Computed values

Crystal	Space group	Case	Theory	Result
copper(I) iodide (CuI)	-	neutral I monovacancy in a sheet, cell size N_atoms = 36	r2SCAN+D3(BJ)-ATM	calculated widest gap in the density of states around EF 1.373 eV; calculated energy of the lowest unoccupied state relative to the highest occupied state 0.083 eV
cubic LaPt4In	F-43m, #216	-	r²SCAN	cell volume per atom 19.0 A^3/atom